At the GGA-PBEsol level, the (110) ZrTaN surface (P4/nmm) shows a surface energy of 2.1 J/m².
According to r2SCAN+rVV10, the (10-11) surface of Sc3S2 (P63mc) has a surface energy of 1.1 J/m².
At the r²SCAN level, the (221) FeNi5Al2 surface (Cmmm) shows a surface energy of 2.1 J/m².
According to r²SCAN, the (102) chalcopyrite AgInS2 surface (I-42d) has a surface energy of 0.5 J/m².
At the r2SCAN+rVV10 level, the (130) surface of PbBi3S6 (Cmc21) shows a surface energy of 0.4 J/m².
According to r²SCAN, the (201) Nb4ZnSi surface (P4/mcc) has a surface energy of 2.5 J/m².
According to r²SCAN, the (10-10) Ti2GaC MAX phase surface has a surface energy of 2.0 J/m².
According to r²SCAN, the (10-12) InGeTe3 surface (P-31m) has a surface energy of 0.1 J/m².
At the r²SCAN level, the (510) Zr3Ge surface (P42/n) shows a surface energy of 1.9 J/m².
According to r2SCAN+rVV10, the (110) AuSn5Se4 surface (I4/mmm) has a surface energy of 0.3 J/m².
According to r²SCAN, the (112) Y2In surface (P63/mmc) has a surface energy of 1.1 J/m².
According to r²SCAN, the (111) V3Mn2Ru surface (P4/mmm) has a surface energy of 2.6 J/m².
According to r²SCAN, the (111) AuCu3-type ScIn3 surface has a surface energy of 0.6 J/m².
According to r²SCAN, the (010) Mg5Ti13O30 surface (Pm) has a surface energy of 1.1 J/m².
According to r2SCAN+rVV10, the (210) In4GeSe4 surface (Pa-3) has a surface energy of 0.7 J/m².
According to r²SCAN, the (010) CaZn2F6 surface (Pbcn) has a surface energy of 0.7 J/m².
At the r2SCAN+rVV10 level, the (10-12) TeSe surface (P3121) shows a surface energy of 0.3 J/m².
According to r²SCAN, the (0001) surface of BaCu2SnS4 (P3121) (remark: may be polar) has a surface energy of 0.7 J/m².
At the r²SCAN level, the (021) Ti3Ta2MoB4 surface (Amm2) shows a surface energy of 3.2 J/m².
At the r2SCAN+rVV10 level, the (110) Y4CN surface (Imma) shows a surface energy of 1.1 J/m².
According to r2SCAN+U, the (001) Li2Mn5Si5O16 surface (P1) (remark: may be polar) has a surface energy of 0.9 J/m².
At the r2SCAN+rVV10 level, the (131) Y6GaTe2S3 surface (C2/m) shows a surface energy of 0.8 J/m².
According to r²SCAN, the (0001) Ti2VMo2 surface (R-3m) has a surface energy of 2.4 J/m².
At the r²SCAN level, the (110) C15 Laves phase TaV2 surface shows a surface energy of 2.9 J/m².
According to r²SCAN, the (312) Zr2Al surface (I4/mcm) has a surface energy of 1.8 J/m².
According to r²SCAN, the (100) RhPSe surface (P213) has a surface energy of 1.2 J/m².
At the r2SCAN+rVV10 level, the (001) In3Te2Se2 surface (C2/m) shows a surface energy of 0.3 J/m².
According to r²SCAN, the (411) Pd8Te surface (I4/mmm) has a surface energy of 1.4 J/m².
At the r²SCAN level, the (100) surface of GdNiSi2 (Cmcm) shows a surface energy of 1.6 J/m².
According to LDA, the (011) Mg6Cu2In surface (Immm) has a surface energy of 0.9 J/m².
At the r²SCAN level, the (10-12) surface of Ba5(PO4)3Cl (P63/m) shows a surface energy of 0.6 J/m².
According to r²SCAN, the (101) LiSr2Ga7 surface (C222) has a surface energy of 0.9 J/m².